First-principles data

| Crystal | Symmetry | Case | Theory | Remark | Formation enthalpy [eV] |
|---|---|---|---|---|---|
| Nb8V intermetallic | I4/mmm, #139 | neutral Nb vacancy (8-fold site), 27-atom simulation cell, V-rich chemical potentials | DFT-PBEsol | - | 2.79 |
| Mg2Ni3Si | R-3m | neutral Mg-on-Ni antisite, 24-atom cell, from the pure elements | OFR2 | doubtful: it includes the strain energy of another functional's geometry | 1.58 |
| Ta2W3Mo2 | C2/m | neutral Ta vacancy, 28-atom cell, from the pure elements | DFT-PBEsol | - | 3.89 |
| MgY2Sn9 intermetallic | P4/mmm, #123 | neutral O interstitial defect, relative to the pure elements, supercell of 24 atoms | DFT-HSE06 | doubtful: it includes the strain energy of another functional's geometry | -2.18 |
| Hf12ZrAl3 intermetallic | P4/mmm, #123 | neutral Al on the Hf site (site 2 of 5), relative to the pure elements, supercell of 32 atoms | AM05 | doubtful: it includes the strain energy of another functional's geometry | -0.21 |
| ScPd14Zn intermetallic | P4/mmm, #123 | neutral B interstitial defect, relative to the pure elements, supercell of 32 atoms | DFT-r2SCAN | - | -1.03 |
| Zn5Hg2Se2Te5 | P1, #1 | neutral Hg vacancy (next to 1 Se and 3 Te), relative to the pure elements, supercell of 28 atoms | DFT-PBEsol | - | 1.37 |
| Ba4Bi2O | P21/m | neutral Bi vacancy (11-fold site), 28-atom cell, from the pure elements | DFT-r2SCAN | - | 3.52 |
| Hf6CN5 | R-3 | neutral C vacancy, 48-atom cell, from the pure elements | PET-OMAD-S (machine-learned potential) | - | 1.45 |
| PtCu6 intermetallic | I4/mmm, #139 | neutral C interstitial defect, 35-atom simulation cell, Pt-rich chemical potentials | DFT-PBEsol | - | 1.92 |
| NbWGe2Si2 | P4mm | neutral Nb vacancy, 24-atom cell, from the pure elements | DFT-PBEsol | - | 4.13 |
| magnesium cadmium zinc sulfide (MgCdZn4S6) | P3m1, #156 | neutral H interstitial defect, relative to the pure elements, supercell of 36 atoms | mBEEF | doubtful: it includes the strain energy of another functional's geometry | 2.54 |